{"formula": "Si₀.₅Ge₀.₅(100) with every dimer's Si capped by OH and its Ge by H, the OH groups on alternate sides of the row", "case": "band of the torsion of CH3 bonded to N (mixed with the skeletal bend at Hf bonded to three N and O; 2 modes per cell) at the reacting site after the step O-H* + Hf(NMe2)4 → O-Hf(NMe2)3* + HNMe2, in-plane cell area of 1.2 nm²", "xc": "rev-vdW-DF2", "remark": "not checked against measurements; one random arrangement of the alloy; the product may have lower forms", "integrated IR absorption intensity per cell, polarised along the surface normal [km/mol]": 0.0}
{"formula": "amorphous SiO2 with 4.1 F per nm²", "case": "surface O atom (bonded to Si, and to Mo of the adsorbate; 0.4 Å below the adsorbate-free surface's top heavy atom) beside reacted Mo(NMe2)4 (inserted into a surface Si-O bond), coverage 0.69 per nm²", "xc": "HSE06 ΔSCF on r2SCAN+rVV10 geometries", "remark": "its lab check passed, but had no case like this; one small patch, and a learned potential made the glass; the surface is metastable, as it has a lower form; other products may be lower", "O 1s core ionization energy (relative to the vacuum level of the surface with no adsorbate, calibrated using one experimental peak) [eV]": 535.73, "O 1s core-level shift with respect to the substrate line [eV]": -3.07}
{"formula": "SiO₂/Si(110) interface with a nearby oxygen vacancy", "case": "depth 2.4 Å in a-SiO₂ from interface 1, site with 2 Si bonds, Fermi level at the Si valence-band maximum, referenced to O₂ molecules", "xc": "r2SCAN meta-GGA", "remark": "one site in one model; not checked against measurements", "formation energy, charge state +1 [eV]": 8.20, "formation energy, charge state 0 [eV]": 5.66}
{"formula": "amorphous gallium zinc oxide with an atomic Ga:Zn ratio of 1:2", "case": "Ga atom (bonded to 4 O; 3.80 Å from the defect) (the higher in shift of 2 such) at an O vacancy with one H 3.9 Å away (charge -1; as H on metal; the missing O was bonded to 4 Zn; the metals nearest to the vacant site are Zn at 1.6 Å, Zn at 1.8 Å, Zn at 1.9 Å, Zn at 2.1 Å and Zn at 2.9 Å)", "xc": "r2SCAN meta-GGA", "remark": "not checked against measurements; a learned potential made the glass; it may ionize in a larger cell; metals trap two of the electrons, and in HSE06 such forms are almost never as stable as charge +1; without the cell's charged background, about 0.2 eV higher per unit of positive charge; with the core hole its sign may differ", "initial-state Ga 1s core-level shift (CLS) from the mean Ga binding energy in the defect-free film [eV]": -0.75, "Ga 1s binding energy shift in the initial-state approximation, relative to the same atom without the defect [eV]": -0.33}
{"formula": "TS1 for cleavage of the Si–N bond of SiF₃–N(SiH₃)₂ (silicon nitride cluster model) by aqueous H₃PO₄", "case": "no further explicit waters, etchant at 1 mol/L, associative path; at this point: Si-O forms", "xc": "B3LYP-D4/C-PCM", "Si–N distance to the leaving group [Å]": 1.692, "magnitude of the imaginary frequency ν‡ [cm-1]": 96, "length of the partially formed Si-O bond [Å]": 2.313, "angle θ between the incipient bond and the bond to the leaving group (LG) [°]": 84}
{"formula": "gaseous ZrCl4(CO)", "case": "name: carbonyltetrachlorozirconium", "xc": "CCSD(T)//ωB97X-D3(BJ)", "remark": "not checked against measurements", "ionization energy without geometry relaxation [eV]": 11.62, "adiabatic IP [eV]": 10.65, "VEA [eV]": 1.14, "EA_ad [eV]": 1.91, "vertical detachment energy (VDE) of the anion [eV]": 2.63}
{"formula": "gaseous AlMe2(iPr-amd)", "case": "name: (N,N'-diisopropylacetamidinato)dimethylaluminium", "xc": "binary-encounter-Bethe (BEB) theory on G0W0 levels//ωB97X-D3(BJ)", "remark": "not checked against measurements", "electron kinetic energy at the ionisation cross-section peak (E_peak) [eV]": 72}
{"formula": "diamond(111) with each outermost C atom bearing one H", "case": "ordered monolayer of the alkene C14H28 (C-H* + R-CH=CH2 → C-CH2CH2R*, R = dodecyl), 5.21 × 10¹⁴ molecules/cm², 2 per cell", "xc": "rev-vdW-DF2", "remark": "this kind of calculation missed its lab check; such tilts were far too large", "mean tilt angle θ of the tails relative to the surface normal [°]": 23.5}
{"formula": "AlN", "sg": "F4̄3m", "case": "[100] tensile deformation with full transverse and shear relaxation", "xc": "r2SCAN meta-GGA", "remark": "not checked against measurements; in r2SCAN an instability sets in before the peak", "engineering strain corresponding to the ideal tensile strength [%]": 45}
{"formula": "interfacial Zn in the Rh(111)/Ta-TaN(0001) coincidence interface (Ta-terminated TaN, WC structure type)", "case": "one solute per 1.00 nm² of interface, lattice-matched at 16:13 surface cells with a 13.9° twist, mismatch strain of 1.5% and 1.5% taken up by TaN", "xc": "RPBE", "remark": "the same calculation in r2SCAN missed its lab check; an idealized interface, with no sites tried inside the TaN; the conductor would break within itself first", "Rice-Wang strengthening energy per solute atom (positive = strengthening, negative = embrittling), solute remaining on the TaN surface [eV]": -0.15}
{"formula": "the reaction Ni(acac)2* → Ni(CH3C(O)CC(CH3)O)(acac)* + H* on Al/Ni-terminated NiAl(110) precovered with 4.9 C2H5 per nm²", "case": "1.64 nm² cell, acac: acetylacetonate", "xc": "rev-vdW-DF2", "remark": "this method missed its lab check on clean surfaces' barriers; it binds differently on the clean surface", "coverage-induced shift of the transition-state energy from its clean-surface value, both relative to the gas phase [eV]": 1.34}
{"formula": "hexagonal CdSe", "case": "substitutional vanadium impurity at the Cd site", "xc": "r2SCAN+rVV10 with HSE06 band edges", "remark": "spin-orbit coupling matters here, and is left out; less sure for a partly filled d or f shell; this method missed its lab check", "(+1/0) level relative to the valence band maximum [eV]": 1.43, "(+1/0) level's depth below the conduction band minimum [eV]": 0.16}
{"formula": "amorphous indium gallium oxide with an atomic In:Ga ratio of 3:1", "case": "In atom (bonded to 6 O; 2.52 Å from the defect) at interstitial H (charge -1; as a hydroxyl; nearest metals In at 2.5 Å, Ga at 2.7 Å, In at 2.8 Å, In at 2.8 Å and In at 3.1 Å)", "xc": "HSE06 on r2SCAN geometries", "remark": "such values missed their lab check, which had only other elements; a learned potential made the glass; metals trap two of the electrons, and in HSE06 such forms are almost never as stable as charge +1", "¹¹⁵In quadrupolar coupling constant C_Q [MHz]": -281}
{"formula": "clean InAs(110) surface", "case": "reaction GeH4(g) → GeH3* + H* (dissociative adsorption; GeH3 goes to the In atom and H to the As atom) at two bonded surface atoms (bare In and bare As), A = 1.57 nm² per surface cell", "xc": "transition-state theory on RPBE//r2SCAN+rVV10", "remark": "r2SCAN+rVV10 missed its lab check on barriers", "log₁₀ of the rate of crossing the barrier from the gas, per free site, in s⁻¹, at p = 1 Torr and T = 400 °C": -6.7, "log₁₀ of the rate of crossing the barrier from the gas, per free site, in s⁻¹, at p = 1 Torr and T = 550 °C": -4.7, "log₁₀ of the rate of crossing the barrier from the gas, per free site, in s⁻¹, at p = 1 Torr and T = 700 °C": -3.4}
{"formula": "interstitial H in amorphous In2O3 (in cells of 150 atoms)", "case": "N = 150 atoms, sample 1, E_F − E_CBM = 0, with respect to ½H₂", "xc": "HSE06 (relaxed in HSE06)", "remark": "a learned potential made the glass; not checked against measurements", "formation energy E^f[X^q] of the lowest-energy site, q = +1 [eV]": -1.70, "defect formation energy at the lowest-energy site (q = -1, only the hydride counted for q = -1) [eV]": 1.24}
{"formula": "adsorbate-free Mo (110) facet", "case": "surface Mo atom (bonded to 2 H and 10 Mo; level with the adsorbate-free surface's top heavy atom) beside reacted SiH3 (split into SiH (on Mo) and 2 × H (on Mo)), adsorbed at an areal density of 0.89/nm²", "xc": "r2SCAN+rVV10", "remark": "other products may be lower", "shortest Mo–H bond [Å]": 1.94, "length of the longest molybdenum–hydrogen bond [Å]": 2.04, "min. Mo-Mo bond distance [Å]": 2.67, "max. Mo-Mo bond distance [Å]": 3.17}
{"formula": "sphalerite-type ZnS(110) with a 2:1 mix of molecular and dissociated (SH + H) H₂S, totaling one molecule per surface Zn", "case": "band of the S-H stretch of weakly hydrogen-bonded SH bonded to three Zn (one mode per cell) at the reacting site after the step S-H* + HfCl4 → S-HfCl3* + HCl, in-plane cell area of 1.2 nm²", "xc": "GGA-PBEsol", "remark": "not checked against measurements; the product may have lower forms; rough, from few k-points", "in-plane infrared intensity I_x + I_y per cell [km/mol]": 1800}
{"formula": "CHNH(ads) → CH(ads) + NH(ads) on ScSi(010) (Sc/Si termination, cell axes c < a < b)", "xc": "rev-vdW-DF2", "TS C···N distance (bond cleavage) [Å]": 2.15, "rigid-slab imaginary frequency at the first-order saddle point, given as a positive number [cm-1]": 495, "transition-state net Bader charge of the adsorbate [e]": -2.28, "ΔZPE‡ (forward) [eV]": -0.10}
{"formula": "Cd–Se bond cleavage in Cd(OH)(H₂O)₂-SeH (a cluster model of CdSe) by H₃PO₄ in aqueous solution", "case": "pathway other than the lowest located, new ligand first coordinates at the metal center, 3 additional waters treated explicitly, 1 molar etchant", "xc": "ωB97M-V/C-PCM//B3LYP-D4", "remark": "this method missed its lab check; the metal has fewer neighbors than in many solids, so may react far more easily than its film; the metal may hold too few waters; ωB97M-V's barriers on metals are below measured ones", "overall free-energy barrier ΔG‡ (25 °C, largest climb from the reactants or any earlier minimum) [kJ mol⁻¹]": 50.2}
{"formula": "amorphous InGaZnO4", "case": "O atom (bonded to 2 In, 1 Ga and 1 Zn; 2.53 Å from the defect) at an O vacancy holding one H (charge -1; as H on metal; the missing O was bonded to 2 In and 1 Zn; nearest metals In at 1.8 Å, In at 1.9 Å, Zn at 2.2 Å, Ga at 2.8 Å and Ga at 3.0 Å)", "xc": "r2SCAN meta-GGA", "remark": "such values missed their lab check; a learned potential made the glass; the structure isn't a minimum in HSE06; it may ionize in a larger cell; metals trap two of the electrons, and in HSE06 such forms are almost never as stable as charge +1", "¹⁷O quadrupole coupling C_Q (eQV_zz/h) [MHz]": 2.97, "η_Q": 0.69}
{"formula": "amorphous Ga-Zn oxide (Ga:Zn = 1:1)", "case": "Ga atom (bonded to 4 O; to 5 O without the defect; 2.21 Å from the defect) at an O vacancy (charge 0; the missing O was bonded to 1 Ga and 3 Zn; nearest metals Zn at 1.4 Å, Zn at 1.8 Å, Zn at 2.1 Å, Ga at 2.2 Å and Ga at 3.5 Å)", "xc": "r2SCAN meta-GGA", "remark": "not checked against measurements; a learned potential made the glass; with the core hole its sign may differ", "initial-state Ga 1s core-level shift (CLS) from the mean Ga binding energy in the defect-free film [eV]": 0.26, "Ga 1s binding energy shift in the initial-state approximation, relative to the same atom without the defect [eV]": 0.72}
{"formula": "Th diffusion in bulk fcc Ir", "xc": "r2SCAN meta-GGA", "remark": "this method missed its lab check", "ΔE_sub of Th relative to the most stable Th state there [eV]": 0.00, "excess energy of the Th_Ir–V_Ir defect complex over the most favorable Th state there [eV]": 0.45}
{"formula": "H transfer to the surface (Si₃H₈* → SiH₃SiHSiH₃* + H*) on the Si-terminated Mo₃Si(110) slab with a preadsorbed O layer of 17.0 atoms nm⁻²", "case": "in-plane cell area 1.35 nm²", "xc": "optB88-vdW//rev-vdW-DF2", "remark": "the same calculation in rev-vdW-DF2 missed its lab check on clean surfaces' barriers; the layer has a lower arrangement that the search missed; the saddle has no imaginary mode on a rigid slab; the surface itself rearranges; counts from the reactant's rearranged layer; the top may be too high, as its layer is in a higher form than the reactant's; the search may have missed a lower arrangement of the layer; may include a further rebuilding of the surface; it binds differently on the clean surface", "coverage-induced shift of the transition-state energy from its clean-surface value, both relative to the gas phase [eV]": 2.13}
{"formula": "Mg monomer at an A step (square microfacet) on Pt(111)", "xc": "GGA-PBEsol", "closest Pt contact distance at the base of the step [Å]": 2.62, "atoms-in-molecules (Bader) charge at the step foot [e]": 1.51, "magnitude of the Hirshfeld spin moment at the step's foot [Bohr magnetons]": 0.00}